DFT results

Compound & Symmetry & Functional & Result & measured \\
\hline
tetragonal Cs2GeI4 & I4/mmm & r2SCAN+rVV10 shifted to the HSE06 gap & refractive index in the long-wavelength limit 2.45; electronic dielectric constant 6.01; n at 589 nm 2.72; long-wavelength birefringence 0.469; Δn(589 nm) 0.669; photon energy at which the direct absorption coefficient reaches 1 μm⁻¹ 1.35 eV & - \\
monoclinic NiBSe3 & C2/m & r2SCAN+rVV10 shifted to the HSE06 gap & refractive index in the long-wavelength limit 4.34; electronic dielectric constant 18.9; n at 589 nm 3.91; long-wavelength birefringence 0.883; Δn(589 nm) 0.500; photon energy at which the direct absorption coefficient reaches 1 μm⁻¹ 0.99 eV & - \\
Sn5O6 & P21/c & r2SCAN+rVV10 shifted to the HSE06 gap & refractive index in the long-wavelength limit 2.42; electronic dielectric constant 5.84; n at 589 nm 2.66; long-wavelength birefringence 0.136; Δn(589 nm) 0.269; photon energy at which the direct absorption coefficient reaches 1 μm⁻¹ 2.37 eV & - \\
triclinic NaAg2CuCl6 & P1 & r2SCAN shifted to the HSE06 gap & refractive index in the long-wavelength limit 2.72; electronic dielectric constant 7.38; n at 589 nm 1.37; long-wavelength birefringence 1.105; Δn(589 nm) 0.841; photon energy at which the direct absorption coefficient reaches 1 μm⁻¹ 1.11 eV & - \\
rhombohedral MgCdO2 & R3m & r2SCAN shifted to the HSE06 gap & refractive index in the long-wavelength limit 1.91; electronic dielectric constant 3.65; n at 589 nm 2.08; long-wavelength birefringence 0.044; Δn(589 nm) 0.041; photon energy at which the direct absorption coefficient reaches 1 μm⁻¹ 2.19 eV & - \\
La2SbO5F & P21/c & r2SCAN shifted to the HSE06 gap & refractive index in the long-wavelength limit 1.96; electronic dielectric constant 3.83; n at 589 nm 1.99; long-wavelength birefringence 0.024; Δn(589 nm) 0.026; Abbe value 45 & - \\
orthorhombic Y2Si2O7 (yttrium disilicate) & Pnma & r2SCAN shifted to the HSE06 gap & refractive index in the long-wavelength limit 1.72; electronic dielectric constant 2.97; n at 589 nm 1.74; long-wavelength birefringence 0.010; Δn(589 nm) 0.011; Abbe value 64 & Y2Si2O7 (phase not stated): refractive index 1.738 (at 589 nm, middle principal value) \\
rhombohedral Sr2AuN & R3m & r2SCAN shifted to the HSE06 gap & refractive index in the long-wavelength limit 2.99; electronic dielectric constant 8.95; n at 589 nm 3.84; long-wavelength birefringence 0.066; Δn(589 nm) 0.603; photon energy at which the direct absorption coefficient reaches 1 μm⁻¹ 1.33 eV & - \\
KTl2Zn2F7 & I4/mmm & r2SCAN shifted to the HSE06 gap & refractive index in the long-wavelength limit 1.73; electronic dielectric constant 3.01; n at 589 nm 1.77; long-wavelength birefringence 0.011; Δn(589 nm) 0.014; Abbe value 32 & - \\
KBaB5O9 & P21/c & r2SCAN shifted to the HSE06 gap & refractive index in the long-wavelength limit 1.58; electronic dielectric constant 2.49; n at 589 nm 1.59; long-wavelength birefringence 0.030; Δn(589 nm) 0.031; Abbe value 77 & - \\
C15H12F3N3 & P-1 & r2SCAN+rVV10 shifted to the HSE06 gap & refractive index in the long-wavelength limit 1.85; electronic dielectric constant 3.41; n at 589 nm 1.95; long-wavelength birefringence 0.646; Δn(589 nm) 0.826; photon energy at which the direct absorption coefficient reaches 1 μm⁻¹ 3.17 eV & - \\
monoclinic Cs3Sr2UTe6 & C2/m & r2SCAN+rVV10 shifted to the HSE06 gap & refractive index in the long-wavelength limit 2.43; electronic dielectric constant 5.89; n at 589 nm 2.41; long-wavelength birefringence 0.085; Δn(589 nm) 0.291; photon energy at which the direct absorption coefficient reaches 1 μm⁻¹ 1.61 eV & - \\
orthorhombic SiO2 (silica) & P212121 & r2SCAN shifted to the HSE06 gap & refractive index in the long-wavelength limit 1.45; electronic dielectric constant 2.10; n at 589 nm 1.46; long-wavelength birefringence 0.002; Δn(589 nm) 0.002; Abbe value 90 & SiO2 (amorphous): electronic permittivity 2.15 (high-frequency dielectric constant); SiO2 (quartz): refractive index 1.544 (white light); SiO2 (quartz, P3121): size of the birefringence 0.0093 (single crystal, at 486 nm) \\
monoclinic ZnCoTe3O8 & C2 & r2SCAN+U shifted to the HSE06 gap & refractive index in the long-wavelength limit 2.03; electronic dielectric constant 4.13; n at 589 nm 2.09; long-wavelength birefringence 0.130; Δn(589 nm) 0.147; Abbe value 25 & - \\
monoclinic Sr2Ca2Mn3TiO12 & Pm & r2SCAN+U shifted to the HSE06 gap & refractive index in the long-wavelength limit 2.50; electronic dielectric constant 6.24; n at 589 nm 2.80; long-wavelength birefringence 0.029; Δn(589 nm) 0.087; photon energy at which the direct absorption coefficient reaches 1 μm⁻¹ 2.37 eV & - \\
rhombohedral ScInSe2 & R-3m & r2SCAN+rVV10 shifted to the HSE06 gap & refractive index in the long-wavelength limit 3.13; electronic dielectric constant 9.77; n at 589 nm 3.79; long-wavelength birefringence 0.265; Δn(589 nm) 0.582; photon energy at which the direct absorption coefficient reaches 1 μm⁻¹ 1.92 eV & - \\